{"compound": "InY2Ge", "space_group": "P21/m, monoclinic", "method": "r²SCAN", "interband imaginary permittivity ε″ at 0.5 eV": 27, "interband imaginary permittivity ε″ at 0.75 eV": 24, "interband imaginary permittivity ε″ at 1 eV": 15, "interband imaginary permittivity ε″ at 1.25 eV": 13, "interband imaginary permittivity ε″ at 1.5 eV": 13, "interband imaginary permittivity ε″ at 2 eV": 12}
{"compound": "SrPtBi2", "space_group": "Cmmm", "method": "r²SCAN+rVV10", "interband imaginary permittivity ε″ at 3 eV": 11, "interband imaginary permittivity ε″ at 5 eV": 7.8}
{"compound": "Ga2PtPd2Rh", "space_group": "Pmc21, orthorhombic", "method": "r²SCAN", "interband imaginary permittivity ε″ at 3 eV": 11, "interband imaginary permittivity ε″ at 5 eV": 6.9}
{"compound": "ZnAuIrTi", "space_group": "P4mm, tetragonal", "method": "r²SCAN", "interband imaginary permittivity ε″ at 0.5 eV": 52, "interband imaginary permittivity ε″ at 0.75 eV": 43, "interband imaginary permittivity ε″ at 1 eV": 31, "interband imaginary permittivity ε″ at 1.25 eV": 36, "interband imaginary permittivity ε″ at 1.5 eV": 26, "interband imaginary permittivity ε″ at 2 eV": 22}
{"compound": "BiAu2Y", "space_group": "Fm-3m, cubic", "method": "r²SCAN", "interband imaginary permittivity ε″ at 3 eV": 6.2, "interband imaginary permittivity ε″ at 5 eV": 9.1}
{"compound": "Mg5Ca4Sr", "space_group": "P4/mmm, tetragonal", "method": "r²SCAN", "interband imaginary permittivity ε″ at 0.5 eV": 14, "interband imaginary permittivity ε″ at 0.75 eV": 5.7, "interband imaginary permittivity ε″ at 1 eV": 9.9, "interband imaginary permittivity ε″ at 1.25 eV": 11, "interband imaginary permittivity ε″ at 1.5 eV": 8.3, "interband imaginary permittivity ε″ at 2 eV": 9.6}
{"compound": "Au2Pd6Hf", "space_group": "C2/m, monoclinic", "method": "r²SCAN", "interband imaginary permittivity ε″ at 3 eV": 13, "interband imaginary permittivity ε″ at 5 eV": 7.1}
{"compound": "Ir3Co2", "space_group": "R-3m, rhombohedral", "method": "r²SCAN", "interband imaginary permittivity ε″ at 0.5 eV": 163, "interband imaginary permittivity ε″ at 0.75 eV": 99, "interband imaginary permittivity ε″ at 1 eV": 84, "interband imaginary permittivity ε″ at 1.25 eV": 63, "interband imaginary permittivity ε″ at 1.5 eV": 52, "interband imaginary permittivity ε″ at 2 eV": 28}
{"compound": "PdNiLaGe2", "space_group": "I-4m2, tetragonal", "method": "r²SCAN", "interband imaginary permittivity ε″ at 0.5 eV": 52, "interband imaginary permittivity ε″ at 0.75 eV": 26, "interband imaginary permittivity ε″ at 1 eV": 19, "interband imaginary permittivity ε″ at 1.25 eV": 12, "interband imaginary permittivity ε″ at 1.5 eV": 11, "interband imaginary permittivity ε″ at 2 eV": 12}
{"compound": "Al5CuIrBa", "space_group": "Imm2, orthorhombic", "method": "r²SCAN", "interband imaginary permittivity ε″ at 0.5 eV": 51, "interband imaginary permittivity ε″ at 0.75 eV": 41, "interband imaginary permittivity ε″ at 1 eV": 34, "interband imaginary permittivity ε″ at 1.25 eV": 35, "interband imaginary permittivity ε″ at 1.5 eV": 26, "interband imaginary permittivity ε″ at 2 eV": 18}
{"compound": "PaSiB", "space_group": "P-6m2, hexagonal", "method": "r²SCAN", "interband imaginary permittivity ε″ at 0.5 eV": 48, "interband imaginary permittivity ε″ at 0.75 eV": 60, "interband imaginary permittivity ε″ at 1 eV": 51, "interband imaginary permittivity ε″ at 1.25 eV": 44, "interband imaginary permittivity ε″ at 1.5 eV": 27, "interband imaginary permittivity ε″ at 2 eV": 16}
{"compound": "In3ZnCa3Ge2", "space_group": "P-62m, hexagonal", "method": "r²SCAN", "interband imaginary permittivity ε″ at 3 eV": 15, "interband imaginary permittivity ε″ at 5 eV": 4.6}
{"compound": "Sn2Pd2Ba", "space_group": "C2/m, monoclinic", "method": "r²SCAN", "interband imaginary permittivity ε″ at 0.5 eV": 35, "interband imaginary permittivity ε″ at 0.75 eV": 23, "interband imaginary permittivity ε″ at 1 eV": 21, "interband imaginary permittivity ε″ at 1.25 eV": 22, "interband imaginary permittivity ε″ at 1.5 eV": 17, "interband imaginary permittivity ε″ at 2 eV": 13}
{"compound": "La3Pt2B2N3", "space_group": "I4/mmm", "method": "r²SCAN", "interband imaginary permittivity ε″ at 0.5 eV": 20, "interband imaginary permittivity ε″ at 0.75 eV": 22, "interband imaginary permittivity ε″ at 1 eV": 15, "interband imaginary permittivity ε″ at 1.25 eV": 8.3, "interband imaginary permittivity ε″ at 1.5 eV": 5.8, "interband imaginary permittivity ε″ at 2 eV": 5.1}
{"compound": "Ga2PtPd3La2", "space_group": "P3m1, trigonal", "method": "r²SCAN", "interband imaginary permittivity ε″ at 3 eV": 10, "interband imaginary permittivity ε″ at 5 eV": 7.8}
{"compound": "LaAgO3", "space_group": "R-3c", "method": "r²SCAN", "interband imaginary permittivity ε″ at 3 eV": 3.8, "interband imaginary permittivity ε″ at 5 eV": 1.0}
{"compound": "In2Mg2Sr", "space_group": "I4/mmm, tetragonal", "method": "r²SCAN", "interband imaginary permittivity ε″ at 3 eV": 14, "interband imaginary permittivity ε″ at 5 eV": 3.0}
{"compound": "RhTa3", "space_group": "Pm-3n, cubic", "method": "r²SCAN", "interband imaginary permittivity ε″ at 3 eV": 16, "interband imaginary permittivity ε″ at 5 eV": 9.5}
{"compound": "Al5NiY3", "space_group": "P-62m, hexagonal", "method": "r²SCAN", "interband imaginary permittivity ε″ at 0.5 eV": 44, "interband imaginary permittivity ε″ at 0.75 eV": 25, "interband imaginary permittivity ε″ at 1 eV": 25, "interband imaginary permittivity ε″ at 1.25 eV": 26, "interband imaginary permittivity ε″ at 1.5 eV": 31, "interband imaginary permittivity ε″ at 2 eV": 22}
{"compound": "InSn2Se3", "space_group": "Immm", "method": "r²SCAN+rVV10", "interband imaginary permittivity ε″ at 0.5 eV": 3.7, "interband imaginary permittivity ε″ at 0.75 eV": 39, "interband imaginary permittivity ε″ at 1 eV": 26, "interband imaginary permittivity ε″ at 1.25 eV": 12, "interband imaginary permittivity ε″ at 1.5 eV": 16, "interband imaginary permittivity ε″ at 2 eV": 28}
{"compound": "Mg3Y2", "space_group": "P4/mmm, tetragonal", "method": "r²SCAN", "interband imaginary permittivity ε″ at 3 eV": 8.9, "interband imaginary permittivity ε″ at 5 eV": 3.9}
{"compound": "ScO (scandium(II) oxide)", "space_group": "P63/m, hexagonal", "method": "r²SCAN", "interband imaginary permittivity ε″ at 3 eV": 2.3, "interband imaginary permittivity ε″ at 5 eV": 2.0}
{"compound": "HfGeTe", "space_group": "P4/nmm", "method": "r²SCAN", "interband imaginary permittivity ε″ at 3 eV": 14, "interband imaginary permittivity ε″ at 5 eV": 15}
{"compound": "ZnCu5Pd2", "space_group": "Pbam, orthorhombic", "method": "r²SCAN", "interband imaginary permittivity ε″ at 0.5 eV": 33, "interband imaginary permittivity ε″ at 0.75 eV": 33, "interband imaginary permittivity ε″ at 1 eV": 59, "interband imaginary permittivity ε″ at 1.25 eV": 40, "interband imaginary permittivity ε″ at 1.5 eV": 26, "interband imaginary permittivity ε″ at 2 eV": 14}